Relaxed structures from a DFT study of the reaction O-AlEt2* + H2O → O-AlEt(OH)* + C2H6 (co-reactant's ligand exchange; following O-H* + AlEt3 → O-AlEt2* + C2H6; the grafted Al is bonded to two O of the surface) on hydroxylated monoclinic HfO2(001), with 7.6 bridging OH per nm²

They can include metastable forms, forms that only their symmetry keeps from distorting, and reference structures, such as a clean host or a free molecule. Many lattices were held, and may come from another functional. Learned potentials proposed many of the starting structures, and made any amorphous part.

A slab (1 Al, 2 C, 21 H, 32 Hf and 73 O atoms), relaxed in r2SCAN+rVV10 with the first 36 atoms held:
129
Lattice="10.179 0 0 0 10.3684 0 0 0 27.5" pbc="T T F"
H 3.292 1.962 6
H 8.381 1.962 6.001
H 3.289 7.146 6
H 8.379 7.145 6
O 3.831 1.323 6.473
O 8.92 1.324 6.473
O 3.829 6.508 6.472
O 8.919 6.507 6.472
H 0.565 0.193 6.641
H 5.654 0.192 6.641
H 0.564 5.377 6.64
H 5.653 5.374 6.643
O 4.339 3.886 6.775
O 9.429 3.885 6.775
O 4.34 9.07 6.774
O 9.429 9.07 6.774
O 1.188 0.791 7.1
O 6.277 0.791 7.099
O 1.187 5.975 7.099
O 6.276 5.973 7.1
Hf 2.993 4.966 7.691
Hf 8.083 4.966 7.691
Hf 2.994 10.15 7.691
Hf 8.083 10.15 7.691
Hf 5.069 2.406 7.925
Hf 10.158 2.406 7.924
Hf 5.069 7.59 7.924
Hf 10.158 7.59 7.924
O 1.733 3.438 8.218
O 6.823 3.437 8.218
O 1.733 8.621 8.218
O 6.823 8.621 8.218
O 3.591 1.225 9.029
O 8.681 1.225 9.029
O 3.592 6.409 9.028
O 8.681 6.409 9.028
O 4.037 3.888 9.308
O 9.119 3.886 9.312
O 4.034 9.071 9.301
O 9.124 9.07 9.299
O 0.813 1.649 9.826
O 5.899 1.651 9.83
O 0.809 6.829 9.83
O 5.904 6.829 9.834
Hf 2.465 2.771 10.194
Hf 7.548 2.777 10.202
Hf 2.464 7.954 10.189
Hf 7.556 7.959 10.196
Hf 4.692 0.218 10.646
Hf 9.786 0.218 10.645
Hf 4.708 5.397 10.657
Hf 9.785 5.399 10.653
O 1.3 4.264 10.93
O 1.299 9.451 10.922
O 6.386 9.452 10.925
O 6.394 4.263 10.959
O 3.126 1.329 11.59
O 8.211 1.33 11.598
O 3.132 6.509 11.595
O 8.211 6.51 11.617
O 8.707 9.021 11.842
O 3.625 3.837 11.866
O 8.709 3.839 11.887
O 3.613 9.02 11.851
O 0.348 0.899 12.517
O 5.446 0.906 12.518
O 0.361 6.079 12.511
O 5.452 6.08 12.54
Hf 2.047 4.934 12.803
Hf 7.16 4.951 12.847
Hf 2.047 10.137 12.792
Hf 7.153 10.153 12.783
Hf 4.257 7.57 13.245
Hf 4.297 2.405 13.267
Hf 9.364 2.392 13.286
Hf 9.368 7.568 13.258
O 0.874 3.469 13.589
O 5.976 3.496 13.625
O 0.849 8.694 13.59
O 5.924 8.704 13.583
O 2.719 1.276 14.151
O 7.782 1.281 14.179
O 2.688 6.457 14.158
O 7.779 6.473 14.235
O 3.172 3.945 14.42
O 3.157 9.129 14.404
O 8.247 9.146 14.371
O 8.295 3.968 14.482
O 10.087 1.709 15.245
O 10.095 6.924 15.17
O 4.954 6.96 15.239
O 4.997 1.765 15.257
Hf 6.712 8.004 15.438
Hf 1.671 2.723 15.498
Hf 6.781 2.759 15.54
Hf 1.669 7.949 15.5
Hf 3.743 0.212 15.761
Hf 8.818 0.155 15.799
Hf 3.709 5.399 15.777
Hf 8.863 5.444 15.896
O 0.473 4.342 16.233
O 5.529 4.392 16.3
O 0.496 9.574 16.317
O 5.578 9.621 16.291
O 2.389 1.27 16.702
O 7.477 1.265 16.725
O 2.34 6.472 16.712
H 1.123 10.211 16.728
H 6.216 10.26 16.69
H 1.07 4.895 16.774
H 6.131 5.01 16.766
O 7.28 6.496 16.788
O 8.054 8.895 16.885
O 2.876 3.839 16.971
O 7.955 3.864 17.017
O 2.942 9.013 16.951
H 3.415 3.196 17.441
H 3.478 8.378 17.434
H 8.441 3.248 17.572
O 9.56 6.418 17.803
H 0.316 6.559 17.985
Al 8.158 7.523 18.002
H 5.321 7.43 19.092
H 5.782 9.132 19.073
C 5.896 8.196 19.63
C 7.377 7.796 19.763
H 7.912 8.57 20.328
H 7.462 6.883 20.367
H 5.406 8.334 20.599
